Computed values

## bare (110)-oriented tantalum surface, surface Ta atom (bonded to H and 10 Ta, and to N of the adsorbate; 0.1 Å above the adsorbate-free surface's top heavy atom) beside the adsorbed product of the step NH2* → NH* + H* (earlier: NH2 is adsorbed alone), coverage 0.81 × 10¹⁴ cm⁻²
r2SCAN on r2SCAN+rVV10 geometries results
remark: the product may have lower forms
ground-state Bader charge of Ta: 0.35 e
final-state Bader charge of Ta, including the core-hole charge: -0.34 e

## bare NiAl(110), C atom (bonded to H and 2 C; one of 4 alike) of adsorbed MgCp2 (with a ligand detached from its metal), coverage 1.08 per nm²
PBEsol ΔSCF on r2SCAN+rVV10 geometries results
remark: its lab check passed, but had no case like this; partly dissociated, with a bond stretched by over 18%
C 1s core-level binding energy relative to E$_{F}$ (calibrated against one experimental peak): 283.99 eV

## β-Si$_{3}$N$_{4}$(10$\bar{1}$0) with surface densities of 4.5 NH$_{2}$/nm² and 4.5 NH/nm², surface unit cell of 1.32 nm²
r2SCAN+rVV10 results
vacuum-referenced VBM of the slab's upper half: -4.79 eV
LUMO energy of the top half of the slab with respect to the vacuum level: -0.71 eV

## amorphous indium gallium zinc oxide with an atomic ratio of In:Ga:Zn = 3:1:2, In atom (bonded to 5 O; 2.50 Å from the defect) at an O vacancy (charge +2; the missing O was bonded to 3 In; nearest metals In at 2.5 Å, In at 2.6 Å, In at 3.0 Å, Zn at 3.2 Å and Zn at 3.4 Å)
LAK on r2SCAN geometries results
remark: such values missed their lab check, which had only other elements; a learned potential made the glass
C_Q (e²qQ/h) of ¹¹⁵In: 393 MHz

## a-Ga-Zn-O (cation ratio Ga:Zn = 2:1), O atom (of a hydroxyl; neighbours Ga at 1.90 Å (which has 4 O), Zn at 2.11 Å (5 O), Zn at 2.14 Å (5 O); H at 1.000 Å; 1.0 Å from the defect) at interstitial H (charge +1; as a hydroxyl; nearest metals Ga at 2.3 Å, Zn at 2.4 Å, Ga at 2.5 Å, Ga at 2.5 Å and Zn at 2.6 Å), 1 eV line broadening, absolute energy scale set by the measured peak of ZnO
LAK with a full core hole on r2SCAN geometries results
remark: such values missed their lab check; a learned potential made the glass
rising-edge energy at 0.25 Mb in the O K-edge absorption spectrum: 533.95 eV
E$_{centroid}$ (O K-edge XAS, 528–548 eV): 539.77 eV
position of the 1st of 2 absorption peaks at the O K edge: 537.0 eV
energy of the 2nd of 2 peaks in the O K-edge XANES: 540.0 eV

## germanium (111) surface, fully hydrogen-terminated with one H per top Ge atom, after adsorbing 3.2 HCl per nm², removal of one surface atom as GeH2Cl(g), surface unit cell of 1.25 nm²
HSE06//r2SCAN+rVV10 results
remark: not checked against measurements; a rebuilt layer, which a real surface needn't reach; an upper bound
lowest-energy removal cost among the sites examined, any ligands taken off the surface: 2.76 eV

## interstitial H near the interface of HfO2 on Ga-terminated GaAs(001), 0.7 Å into the amorphous HfO2 from interface 2, the lower cation-terminated (001) face of GaAs against HfO2, bonded to 1 O at charge +1, bonded to 1 O at charge -1
HSE results
remark: one site in one model; the H stays a proton, with its electrons on the stack's own atoms; this method missed its lab check
spacing of the (q/q−1) and (q+1/q) charge transition levels, U_eff = ε(q/q−1) − ε(q+1/q), at q = 0: -0.77 eV

## monoclinic (P21/c) HfO2 with La on 6.25% of the cation sites and compensating vacancies on 1.56% of the O sites, clamped to the polar phase's (001) plane at +1% biaxial strain, in its own lowest orientation, one quasi-random Hf30La2O63 cell
GGA-PBEsol results
remark: not checked against measurements
energy above the polar Pca2_1 film: -31.5 meV per formula unit

## beta-gallium sesquioxide (C2/m), Cd atom occupying a Ga lattice site (Cd$_\text{Ga}$), 6-fold O-coordinated Ga site, mean distance 2.00 Å, total magnetic moment 1 μB for q = 0 and 0 μB for q = -1
HSE results
remark: the host also self-traps holes; such energies were too low in their lab check
E$_{em}$^vert (h⁺ capture, initial q = -1): 0.26 eV
E$_{abs}$ for hole photoemission to the valence band from q = 0 (vertical): 1.72 eV

## a-SiO$_{2}$ surface at a coverage of 4.1 OH/nm², band of the C-C stretch of CH3 bonded to C (mixed with the rock of CH3 bonded to C; the higher in wavenumber of 2 such; 2 modes per cell) at the reacting site after the step O-H* + O-Hf(NEtMe)3* → (O)2Hf(NEtMe)2* + HNEtMe (earlier: Hf(NEtMe)4 binds at O-H and loses NEtMe as HNEtMe), 1.5 nm² supercell
rev-vdW-DF2 results
remark: one small patch, and a learned potential made the glass; the product may have lower forms
mean internuclear distance r of the bonds taking part in the stretch: 1.530 Å

## hydroxylated ($\bar{1}$11) surface of monoclinic HfO$_{2}$ with 2.3 terminal and 2.3 bridging OH groups per nm², O atom (in C5CrO5; bonded to C; O-C 1.15 Å) of the adsorbed product of the step Cr(CO)6 → Cr(CO)5* + CO, coverage 0.76 × 10¹⁴ cm⁻²
r2SCAN ΔSCF on r2SCAN+rVV10 geometries results
remark: its lab check passed, but had no case like this; the product may have lower forms; less sure, as electrons probably drifted into a level that the hole pulls down
O 1s binding energy (referenced to the vacuum level of the adsorbate-free surface, calibrated to one measured line): 538.11 eV
ΔBE(O 1s) vs. the substrate peak: 2.90 eV
final-state relaxation term in BE(O 1s) − BE(substrate O 1s): 0.88 eV

## vacuum-separated Hf$_{0.5}$Zr$_{0.5}$O$_{2}$ (101) slab containing 6 cation planes and constructed from the tetragonal structure (space group P42/nmc), indexed on a 3.6 × 3.6 × 5.2 Å cell, Hf and Zr in alternate planes, with 2 H2O taken up on each face, doped with 2 Gd for Hf and 1 O vacancy per 45 Å² cell, dopants in the second cation layer at the face with the higher vacuum level before doping
r2SCAN+rVV10 results
remark: not checked against measurements; includes a lasting rearrangement of the host; includes a move of the O vacancy to the surface; sensitive to the arrangement of H
average change in bond vectors upon doping, cation layer 1 counted from the side whose vacuum level is higher before doping: 0.70 Å
average change in bond vectors upon doping, cation layer 2 counted from the side whose vacuum level is higher before doping: 0.35 Å
average change in bond vectors upon doping, cation layer 3 counted from the side whose vacuum level is higher before doping: 0.13 Å
average change in bond vectors upon doping, cation layer 4 counted from the side whose vacuum level is higher before doping: 0.04 Å
average change in bond vectors upon doping, cation layer 5 counted from the side whose vacuum level is higher before doping: 0.02 Å
average change in bond vectors upon doping, cation layer 6 counted from the side whose vacuum level is higher before doping: 0.03 Å

## Si dangling bond (backed by one Ge, one O and one Si) with B in place of the Si near the interface of SiO2 on Si0.5Ge0.5(001) strained to Si, 0.7 Å deep in Si$_{0.5}$Ge$_{0.5}$, measured from interface 2
HISS results
remark: one site in one model; not checked against measurements
passivation reaction energy (negative if exothermic) exchanging atoms with α-rhombohedral B and Si (Fermi level at mid-gap of Si0.5Ge0.5): -0.44 eV

## bare WC(0001), ending in W, ordered monolayer of the carboxylic acid C7H6O2 (R-COOH → RCOO* + ½ H2, R = phenyl), 3.9 molecules per nm², 2 per cell
BEEF-vdW on rev-vdW-DF2 geometries results
remark: this kind of calculation missed its lab check; such changes were mostly too negative; a carboxylate has bent over, and binds through its carbon too; a ring has leant over, and binds through its carbons
work function shift ΔΦ on coating: -1.34 eV

## pristine (001) facet of C54-type TiSi$_{2}$, Cl atom (bonded to Ti of the surface; Cl-surface Ti 2.31 Å; one of 2 alike) of reacted GeCl4 (split into Ge (on Si) and 4 × Cl (on Ti)), coverage 0.64 × 10¹⁴ cm⁻²
r2SCAN on r2SCAN+rVV10 geometries results
remark: the thin slab distorts; the surface is metastable, as it has a lower form; other products may be lower
ground-state Bader charge of Cl: -0.61 e
final-state Bader charge of Cl, including the core-hole charge: -0.03 e
screening electrons gained by the adsorbate with the core hole (Bader count, which overstates charge transfer): 0.62

## the reaction Ru(acac)2(CO)2* → Ru(acac)2(CO)* + CO* on Al-terminated RuAl(100) precovered with 1.9 CH3CH(CH2)CH3 per nm², 1.61 nm² cell, acac: acetylacetonate
optB88-vdW//rev-vdW-DF2 results
remark: the same calculation in rev-vdW-DF2 missed its lab check on clean surfaces' barriers
forward activation barrier from the adsorbed reactant: 0.98 eV
transition-state energy relative to the gas-phase reactant: -3.92 eV

## gallium monophosphide, complex formed by an O atom occupying a P lattice site and a S atom occupying a P lattice site (O$_\text{P}$–S$_\text{P}$), charge +1, spin 1/2, about Cs symmetry, nucleus: P with 4 Ga at 2.36 to 2.37 Å, 9.81 Å from the atom with the most spin
HSE results
remark: this charge is never the stable one; the isotropic part lacks core polarization
³¹P HFC A$_{xx}$ (principal value of smallest magnitude): 5.26 MHz
³¹P hyperfine parameter A$_{yy}$ (principal value of intermediate magnitude): 5.33 MHz
³¹P A-tensor principal component of greatest magnitude: 8.73 MHz

## hexagonal lanthanum sesquioxide, complex formed by an Al atom occupying a La lattice site and a Ge atom occupying a La lattice site (Al$_\text{La}$–Ge$_\text{La}$), charge 0, spin 1/2, about C1 symmetry, nucleus: La with 7 O at 2.34 to 2.76 Å, 3.8 Å from the atom with the most spin, mean of 2 alike
HSE results
remark: this charge is never the stable one; the isotropic part lacks core polarization
¹³⁹La A-tensor principal component (smallest in magnitude): 25.6 MHz
principal ¹³⁹La hyperfine coupling of second-largest magnitude: 25.7 MHz
principal ¹³⁹La hyperfine coupling of largest magnitude: 31.9 MHz

## anatase TiO$_{2}$ supercell of 8 formula units with 2 Y substituting for Ti and 2 F for O, space group P$\bar{1}$, lowest-energy configuration sampled, fully relaxed at zero pressure, a ≤ b in the parent anatase frame
DFT-LDA results
remark: the same calculation in r2SCAN+rVV10 missed its lab check; the anatase cell is partly reconstructed
proportion of the ionic dielectric response along c arising from the soft phonon: 0.21

## ordered Hf$_{0.5}$Zr$_{0.5}$O$_{2}$ (Pc), S atom occupying an O lattice site (S$_\text{O}$), polar orthorhombic phase, Hf and Zr in alternate (001) planes, charge +1, spin 1/2, on the O site with 2 Hf and 1 Zr at a mean 2.11 Å, about C1 symmetry, nucleus: Zr with 6 O at 2.03 to 2.35 Å and 1 S at 2.50 Å, 2.5 Å from the atom with the most spin
HSE results
remark: this charge is never the stable one; the isotropic part is numerically unsure by about 3 MHz; the isotropic part lacks core polarization
smallest-magnitude principal value of the ⁹¹Zr hyperfine tensor: 7.32 MHz
⁹¹Zr principal hyperfine coupling constant of intermediate magnitude: 7.34 MHz
zirconium-91 principal hyperfine coupling (largest in magnitude): 7.94 MHz

## zircon-type hafnium(IV) silicate, complex formed by an Y atom occupying a Hf lattice site and a vacant O site (Y$_\text{Hf}$–Va$_\text{O}$), most stable configuration of each charge state
DD-r2SCAN results
remark: the pair may not be bound; the supercell may bias an open shell's anisotropy; not checked against measurements
lowest principal elastic dipole moment at charge -2 and E$_{F}$ = E$_{v}$ (positive sign: defect expands the lattice): 5.3 eV
intermediate principal value of the elastic dipole tensor (positive = expansive) for charge state -2, Fermi level at the VBM: 13.1 eV
highest elastic dipole principal value for the defect with charge -2, Fermi level at the top of the valence band (expansion positive): 16.7 eV

## H_i defect in amorphous In-Ga-Mg oxide, cation ratio In:Ga:Mg = 1:1:1, N = 154 atoms, sample 4
HSE results
remark: a learned potential made the glass; not checked against measurements; the RPA puts such levels lower in energy
(+1/-1) transition level below the conduction band minimum (most stable site for each charge state, hydride only for charge -1): -0.60 eV
depth of the thermodynamic transition level ε(+1/-1) below the CBM, using the most stable site for each charge: -0.25 eV

## alpha-aluminum(III) oxide (R$\bar{3}$c), complex formed by a Ga atom occupying an Al lattice site and a Ge atom occupying an Al lattice site (Ga$_\text{Al}$–Ge$_\text{Al}$), charge 0, spin 1/2, about C3 symmetry, nucleus: Al with 6 O at 1.84 to 1.98 Å, 3.59 Å from the atom with the most spin, mean of 3 alike
PBEsol on HSE06 geometries results
remark: this charge is never the stable one; the isotropic part lacks core polarization
isotropic hyperfine parameter a for ²⁷Al: 8.79 MHz
²⁷Al anisotropic hyperfine constant b (A∥ = a + 2b): 0.63 MHz

## otherwise H-saturated Si(110) surface, gain peak (mostly the antisymmetric B-H stretch of BH2 bonded to Ge) in the infrared difference spectrum (after less before, reacting groups only, field normal to the surface, 20 cm-1 line width) of the step BH3(g) → BH2* + H* (at two bonded surface atoms (bare Ge and bare Ge)), 1.3 nm² supercell
r2SCAN+rVV10 results
remark: not checked against measurements; the product may have lower forms
IR intensity gain per cell, expressed as a single line of equal peak height: 1.9 km/mol

## wurtzite GaN (P63mc), Mn on Ga's site next to interstitial F, charge -1, spin 2, about Cs symmetry, nucleus: Mn with 1 F at 1.82 Å and 4 N at 1.95 to 2.08 Å, part of the defect and with the most spin
HSE results
remark: transition-metal guests' couplings missed their lab check; the orbital term is left out, and may be large
principal value of A(⁵⁵Mn) with the smallest absolute value: -70.6 MHz
manganese-55 hyperfine tensor eigenvalue with the second-largest absolute value: -72.7 MHz
⁵⁵Mn principal hyperfine coupling constant (largest in magnitude): -165 MHz
core-polarization contribution to the ⁵⁵Mn isotropic hyperfine constant: -236 MHz

## cubic yttrium sesquioxide, complex formed by a Hf atom occupying an Y lattice site and a native O interstitial (Hf$_\text{Y}$–O$_\text{i}$), charge 0, spin 1/2, on the Y site with 6 O at a mean 2.28 Å, about C1 symmetry, nucleus: O with 4 Y at 2.23 to 2.32 Å, 2.82 Å from the atom with the most spin
r2SCAN on HSE06 geometries results
remark: this charge is never the stable one; in a test radical the isotropic part was over 25% off the all-electron value
a$_{iso}$(¹⁷O): -7.05 MHz
anisotropic part b of the ¹⁷O hyperfine interaction (A∥ = a$_{iso}$ + 2b): -5.50 MHz

## a-Ga-Zn-O (cation ratio Ga:Zn = 1:1), O atom (bonded to 2 Ga and 1 Zn at 1.84 to 1.95 Å), defect-free, melt-quenched sample 5
HSE06 on r2SCAN geometries results
remark: such values missed their lab check; a learned potential made the glass
¹⁷O C_Q: 6.67 MHz

## gas-phase adduct of BCl$_{3}$ with CH$_{3}$SH preceding protonolysis to BCl$_{2}$SCH$_{3}$ and HCl, spin singlet
ωB97X-D3(BJ) results
ΔS(298 K, 1 bar) relative to separated reactants: -154.2 J/(mol K)
Hirshfeld charge of the first reactant fragment: -0.40 e

## a-In-Ga-O (cation ratio In:Ga = 2:1), O atom (bonded to 3 In; 2.61 Å from the defect) at an O vacancy with one H 4.1 Å away (charge -1; as H on metal; the missing O was bonded to 1 In and 2 Ga; the metals nearest to the vacant site are In at 1.6 Å, In at 1.6 Å, In at 2.9 Å, In at 3.2 Å and Ga at 3.5 Å)
HSE06 on r2SCAN geometries results
remark: such values missed their lab check; a learned potential made the glass; metals trap two of the electrons, and in HSE06 such forms are almost never as stable as charge +1
¹⁷O C_Q: 4.54 MHz

## reaction Ni(tmeda)Cl2(g) + 11 AlH(CH3)2(g) → NiAl3(s) + 6 Al(CH3)3(g) + 2 Al(CH3)2Cl(g) + tmeda(g) + 11/2 H2(g), tmeda: tetramethylethylenediamine
ωB97M-V with measured sublimation enthalpies and rev-vdW-DF2's formation energy of the solid results
remark: this method missed its lab check
reaction enthalpy at 298 K: -7.45 eV

## otherwise adsorbate-free InAs(110) surface, reaction AsH3(g) + CH3* → AsH2* + CH4(g) (exchange with a surface group; the molecule's H atom bonds to the surface group's C atom, and the rest of the molecule stays on the surface) at a surface In atom, next to an H-covered As atom, in-plane cell area 1.57 nm²
HSE06-D3(BJ)//r2SCAN+rVV10 results
remark: not checked against measurements
adsorption energy before reaction (negative if bound): -0.82 eV
ΔE$_{rxn}$ from the separated reactants to the separated products: -1.25 eV
energy of the adsorbed products relative to the separated reactants, before desorption: -1.53 eV
desorption energy of the volatile product: 0.28 eV

## protonolysis reaction Al(C$_{2}$H$_{5}$)(OH)$_{2}$(g) + H$_{2}$O(g) → Al(OH)$_{3}$(g) + C$_{2}$H$_{6}$(g)
r2SCAN-D4//ωB97X-D3(BJ) results
enthalpy of reaction at 298 K: -144.0 kJ/mol